| Crystal | Symmetry | System | Theory | Result |
|---|---|---|---|---|
| CuCd2GaTe4 | I-42m, No. 121 | - | r²SCAN | lowest Γ-point phonon frequency excluding acoustic modes (imaginary reported as negative) 44.99 cm⁻¹ |
| HfMoGe | Pnma, No. 62 | +4.5% (100) biaxial strain | GGA-PBEsol | lowest Γ-point phonon frequency excluding acoustic modes (imaginary reported as negative) 70.81 cm⁻¹ |
| NiSn | P63/mmc | - | PET-OMat-S (machine-learned potential) | lowest Γ-point phonon frequency excluding acoustic modes (imaginary reported as negative) 131.0 cm⁻¹ |
| SiGe3O8 | P-4 | +1.2% biaxial strain in the (001) plane | GGA-PBEsol | lowest Γ-point phonon frequency excluding acoustic modes (imaginary reported as negative) 38.28 cm⁻¹ |
| AgCNS | C2/c | at 4 GPa | GGA-PBEsol | lowest Γ-point phonon frequency excluding acoustic modes (imaginary reported as negative) 30.13 cm⁻¹; average ε∞ 5.923; isotropically averaged refractive index n(λ → ∞) 2.434 |
| Ta5Pd2 | I4/mmm, No. 139 | (001)-plane biaxial strain: +2.4%, cell clamped out of plane | MACE-MPA-0 (machine-learned potential) | lowest Γ-point phonon frequency excluding acoustic modes (imaginary reported as negative) 52.21 cm⁻¹ |
| CaMg6In2 | P4/mmm, No. 123 | - | r²SCAN | lowest Γ-point phonon frequency excluding acoustic modes (imaginary reported as negative) 59.65 cm⁻¹ |
| stannite-type Cu2HgGeS4 | - | - | r²SCAN | lowest Γ-point phonon frequency excluding acoustic modes (imaginary reported as negative) 44.47 cm⁻¹ |
| MoZr2C3 | P3m1, No. 156 | - | r²SCAN | lowest Γ-point phonon frequency excluding acoustic modes (imaginary reported as negative) 71.09 cm⁻¹ |
| Mo3SnS6Se2 | P3m1, No. 156 | - | rVV10 | lowest Γ-point phonon frequency excluding acoustic modes (imaginary reported as negative) 13.23 cm⁻¹ |
| LaPt2Al | R-3m, No. 166 | - | HSE12s | lowest Γ-point phonon frequency excluding acoustic modes (imaginary reported as negative) 90.47 cm⁻¹ |
| AgCu2PSe4 | I-42m, No. 121 | - | PET-MAD-S 1.6 (machine-learned potential) | lowest Γ-point phonon frequency excluding acoustic modes (imaginary reported as negative) 27.72 cm⁻¹; directionally averaged lattice thermal conductivity κL at room temperature 0.917 W/(m·K); κ_lat ⊥ c at room temperature 0.982 W/(m·K); c-axis lattice thermal conductivity at room temperature 0.786 W/(m·K); direction-averaged lattice contribution to the thermal conductivity at room temperature with every element isotopically pure 0.919 W/(m·K) |